| crystal | case | functional | remark | peak energy of the proposed reaction pathway with respect to the adsorbed reactant [eV] |
|---|---|---|---|---|
| IrO3(ads) → IrO2(ads) + O(ads) on the Ir(100) surface | - | RPBE//rev-vdW-DF2 | no saddle, as the path falls straight to the products | 0.06 |
| WCl* dissociation into W* and Cl* on O-precovered, Si-terminated tetragonal WSi2(112) (14.5 O/nm²) | 1.24 nm² cell | rev-vdW-DF2 | this method missed its lab check on clean surfaces' barriers; the surface itself rearranges; the layer rearranges into a higher form than its reference, and a lower one may exist; the layer has a lower arrangement that the search missed; the barrier may be too high, as the path starts above the reactants' lowest state; may include a further rebuilding of the surface; no saddle, and the path may rise further | 1.14 |
| the reaction Al(C2H5)3Cl* → Al(C2H5)3* + Cl* on Al-terminated Ni2Al3(10-11) | - | rev-vdW-DF2 | this method missed its lab check; no saddle, and the path may rise further; a reactant or product has no intact minimum | 0.53 |
| reaction Ru(chd)(CO)3* → Ru(chd)(CO)2* + CO* on Ru(10-15) precovered with 11.8 H per nm² | 1.69 nm² cell, chd: 1,3-cyclohexadiene | RPBE//rev-vdW-DF2 | an adsorbed state may be short-lived; no saddle, as the path falls straight to the products; the reactant is unbound in this method, so this means little | 0.01 |